DFT results

| Formula | Space group | Case | Theory | Remark | Result |
|---|---|---|---|---|---|
| HfZrO4 | Pc | Ta on Hf's site next to interstitial H, net spin 0 μB at charge +2 and 1 μB at charge +1 | DD-r2SCAN | one charge is never the lowest (negative U); the pair isn't bound at some charges; such barriers missed their lab check, and real ones can be far lower | electron capture barrier from Marcus theory (initial charge state +2) 0.09 eV |
| monoclinic ZrO2 | P21/c | Sr on Zr's site, net spin 1 μB at charge +1 and 0 μB at charge 0 | HSE06 hybrid DFT | the same atoms are lower as another defect; from an extrapolated curve; such barriers missed their lab check, and real ones can be far lower | electron capture barrier from Marcus theory (initial charge state +1) 1.77 eV |